DFT (r2SCAN) run on BaGa2Se2Te2 (space group Cccm) finished: static εr = 10.5
PBEsol+D3(BJ)-ATM run on CaCdPH (space group P63mc) finished: computed bandgap energy = 0.96 eV
PBEsol+SOC run on Fe2Si (space group P-3m1) finished: net magnetic moment μ = 0.67 μB per atom
PET-OMat-S (machine-learned potential) run on CeLaNi2O6 (space group R32) finished: cell volume per atom = 11.7 Å3/atom